DFT results

* amorphous InGaO_x (In/Ga = 3/1), O atom (neighbours Ga at 1.92 Å (which has 4 O), Ga at 2.00 Å (5 O), In at 2.32 Å (6 O), In at 2.34 Å (6 O); 2.5 Å from the defect) at an O vacancy (charge +2; the missing O was bonded to 3 In and 1 Ga; nearest metals In at 2.0 Å, In at 2.0 Å, Ga at 2.2 Å, In at 2.6 Å and Ga at 3.7 Å), 1 eV broadening, energies calibrated against the measured ZnO peak: r2SCAN with a full core hole (remark: not checked against measurements; a learned potential made the glass) maximum cross-section σ_max of the 1st of 2 O K-edge absorption peaks 1.22 Mb, O K-edge XAS peak cross-section (peak 2 of 2) 0.80 Mb
* amorphous In-Ga-Zn oxide (In:Ga:Zn = 5:1:6), O atom (neighbours In at 2.03 Å (which has 5 O), In at 2.05 Å (5 O), In at 2.24 Å (6 O)), defect-free, quenched sample 6, 1 eV broadening, energy scale calibrated to ZnO's measured peak: r2SCAN with half a core hole (remark: not checked against measurements; a learned potential made the glass) maximum cross-section σ_max of the 1st of 4 O K-edge absorption peaks 0.95 Mb, O K-edge XAS peak cross-section (peak 2 of 4) 0.88 Mb, O K-edge NEXAFS cross section at the 3rd of 4 maxima 1.02 Mb, oxygen K-edge X-ray absorption cross section at peak 4 of 4 0.44 Mb
* amorphous GaZnO_x (Ga/Zn = 1/1), O atom (neighbours Ga at 1.86 Å (which has 4 O), Ga at 1.86 Å (4 O), Ga at 1.89 Å (4 O)), pristine, quenched model 1, 1 eV broadening, energies calibrated against the measured ZnO peak: r2SCAN with half a core hole (remark: not checked against measurements; a learned potential made the glass) maximum cross-section σ_max of the 1st of 2 O K-edge absorption peaks 1.39 Mb, O K-edge XAS peak cross-section (peak 2 of 2) 0.53 Mb
* a-In–Ga–Zn–O with cation ratio In:Ga:Zn = 3:1:1, O atom (neighbours Zn at 1.84 Å (which has 4 O), Ga at 1.87 Å (4 O), In at 2.16 Å (6 O); 2.16 Å from the defect) at an O vacancy (charge +2; the missing O was bonded to 1 In, 1 Ga and 1 Zn; nearest metals In at 2.1 Å, Ga at 2.1 Å, Zn at 2.4 Å, In at 3.2 Å and Ga at 3.3 Å), 1 eV broadening, energies calibrated against the measured ZnO peak: r2SCAN with half a core hole (remark: not checked against measurements; a learned potential made the glass) maximum cross-section σ_max of the 1st of 4 O K-edge absorption peaks 1.06 Mb, O K-edge XAS peak cross-section (peak 2 of 4) 0.91 Mb, O K-edge NEXAFS cross section at the 3rd of 4 maxima 0.92 Mb, oxygen K-edge X-ray absorption cross section at peak 4 of 4 0.66 Mb
* amorphous In-Ga-Zn oxide (In:Ga:Zn = 3:1:2), O atom (neighbours Ga at 1.83 Å (which has 4 O), Zn at 1.97 Å (4 O), In at 2.05 Å (5 O), Zn at 2.42 Å (6 O)), defect-free, quenched sample 6, 1 eV broadening, energy scale calibrated to ZnO's measured peak: r2SCAN with half a core hole (remark: not checked against measurements; a learned potential made the glass) maximum cross-section σ_max of the 1st of 2 O K-edge absorption peaks 1.22 Mb, O K-edge XAS peak cross-section (peak 2 of 2) 0.83 Mb
* amorphous In-Ga-Zn oxide (In:Ga:Zn = 1:3:6), O atom (neighbours Ga at 1.82 Å (which has 4 O), Zn at 1.93 Å (4 O), Zn at 1.93 Å (5 O)), defect-free, quenched sample 6, 1 eV broadening, energy scale calibrated to ZnO's measured peak: r2SCAN with a full core hole (remark: not checked against measurements; a learned potential made the glass) maximum cross-section σ_max of the 1st of 3 O K-edge absorption peaks 1.19 Mb, O K-edge XAS peak cross-section (peak 2 of 3) 0.73 Mb, O K-edge NEXAFS cross section at the 3rd of 3 maxima 0.46 Mb
* amorphous Ga-Zn oxide (Ga:Zn = 2:1), O atom (neighbours Ga at 1.94 Å (which has 4 O), Ga at 1.96 Å (4 O), Ga at 1.99 Å (4 O)), defect-free, quenched sample 3, 1 eV broadening, energy scale calibrated to ZnO's measured peak: r2SCAN with half a core hole (remark: not checked against measurements; a learned potential made the glass) maximum cross-section σ_max of the 1st of 2 O K-edge absorption peaks 1.32 Mb, O K-edge XAS peak cross-section (peak 2 of 2) 1.14 Mb
* amorphous In-Ga-Zn oxide (In:Ga:Zn = 2:3:1), mean spectrum of 64 random O atoms, defect-free, 1 eV broadening, energy scale calibrated to ZnO's measured peak: LAK with a full core hole on r2SCAN geometries (remark: not checked against measurements; a learned potential made the glass) maximum cross section σ_max of the sole O K-edge absorption peak 0.92 Mb
* amorphous InGaO_x (In/Ga = 1/5), O atom (neighbours Ga at 1.83 Å (which has 4 O), Ga at 1.84 Å (4 O), Ga at 1.95 Å (5 O)), pristine, quenched model 7, 1 eV broadening, energies calibrated against the measured ZnO peak: r2SCAN with a full core hole (remark: not checked against measurements; a learned potential made the glass) maximum cross-section σ_max of the 1st of 4 O K-edge absorption peaks 1.16 Mb, O K-edge XAS peak cross-section (peak 2 of 4) 0.70 Mb, O K-edge NEXAFS cross section at the 3rd of 4 maxima 0.84 Mb, oxygen K-edge X-ray absorption cross section at peak 4 of 4 0.53 Mb
* amorphous In2O3, O atom (neighbours In at 2.12 Å (which has 5 O), In at 2.14 Å (6 O), In at 2.22 Å (5 O), In at 2.28 Å (6 O)), defect-free, quenched sample 7, 1 eV broadening, energy scale calibrated to ZnO's measured peak: r2SCAN with a full core hole (remark: not checked against measurements; a learned potential made the glass) maximum cross-section σ_max of the 1st of 2 O K-edge absorption peaks 1.36 Mb, O K-edge XAS peak cross-section (peak 2 of 2) 0.81 Mb
* amorphous InZnO_x (In/Zn = 1/5), O atom (neighbours Zn at 1.97 Å (which has 4 O), Zn at 2.01 Å (4 O), Zn at 2.01 Å (4 O), Zn at 2.10 Å (4 O); 2.02 Å from the defect) at an O vacancy (charge +2; the missing O was bonded to 4 Zn; nearest metals Zn at 1.9 Å, Zn at 2.0 Å, Zn at 2.1 Å, Zn at 2.9 Å and Zn at 3.3 Å), 1 eV broadening, energies calibrated against the measured ZnO peak: r2SCAN with a full core hole (remark: not checked against measurements; a learned potential made the glass) maximum cross-section σ_max of the 1st of 2 O K-edge absorption peaks 1.27 Mb, O K-edge XAS peak cross-section (peak 2 of 2) 0.44 Mb
* amorphous InGaO_x (In/Ga = 1/2), O atom (neighbours Ga at 2.05 Å (which has 5 O), In at 2.13 Å (4 O), Ga at 2.14 Å (6 O), In at 2.17 Å (6 O)), pristine, quenched model 1, 1 eV broadening, energies calibrated against the measured ZnO peak: LAK with a full core hole on r2SCAN geometries (remark: not checked against measurements; a learned potential made the glass) maximum cross-section σ_max of the 1st of 2 O K-edge absorption peaks 0.88 Mb, O K-edge XAS peak cross-section (peak 2 of 2) 0.83 Mb
* a-In–Ga–Zn–O with cation ratio In:Ga:Zn = 1:3:2, O atom (neighbours Ga at 1.86 Å (which has 5 O), Ga at 1.86 Å (5 O), Ga at 2.05 Å (6 O)), pristine, quenched model 5, 1 eV broadening, energies calibrated against the measured ZnO peak: LAK with a full core hole on r2SCAN geometries (remark: not checked against measurements; a learned potential made the glass) maximum cross-section σ_max of the 1st of 2 O K-edge absorption peaks 0.89 Mb, O K-edge XAS peak cross-section (peak 2 of 2) 0.92 Mb
* a-In–Ga–Zn–O with cation ratio In:Ga:Zn = 1:4:1, O atom (neighbours Ga at 1.94 Å (which has 4 O), Ga at 1.95 Å (4 O), Ga at 2.06 Å (5 O), Zn at 2.31 Å (5 O)), pristine, quenched model 1, 1 eV broadening, energies calibrated against the measured ZnO peak: LAK with a full core hole on r2SCAN geometries (remark: not checked against measurements; a learned potential made the glass) maximum cross section σ_max of the sole O K-edge absorption peak 1.48 Mb
* a-In–Ga–Zn–O with cation ratio In:Ga:Zn = 1:1:4, O atom (of a hydroxyl; neighbours Zn at 1.97 Å (which has 4 O), Zn at 2.08 Å (5 O), Zn at 2.21 Å (5 O); H at 0.976 Å; 0.98 Å from the defect) at interstitial H (charge +1; as a hydroxyl; nearest metals Zn at 2.4 Å, Zn at 2.5 Å, Zn at 2.5 Å, Zn at 2.7 Å and In at 3.2 Å), 1 eV broadening, energies calibrated against the measured ZnO peak: LAK with a full core hole on r2SCAN geometries (remark: not checked against measurements; a learned potential made the glass) maximum cross-section σ_max of the 1st of 2 O K-edge absorption peaks 1.52 Mb, O K-edge XAS peak cross-section (peak 2 of 2) 0.86 Mb
* a-In–Ga–Zn–O with cation ratio In:Ga:Zn = 3:2:1, O atom (of a hydroxyl; neighbours Ga at 1.87 Å (which has 4 O), In at 2.18 Å (6 O); H at 1.028 Å; 1.03 Å from the defect) at interstitial H (charge +1; as a hydroxyl; nearest metals Ga at 2.3 Å, Zn at 2.5 Å, Ga at 2.7 Å, In at 2.7 Å and Ga at 3.0 Å), 1 eV broadening, energies calibrated against the measured ZnO peak: LAK with a full core hole on r2SCAN geometries (remark: not checked against measurements; a learned potential made the glass) maximum cross-section σ_max of the 1st of 2 O K-edge absorption peaks 0.81 Mb, O K-edge XAS peak cross-section (peak 2 of 2) 1.58 Mb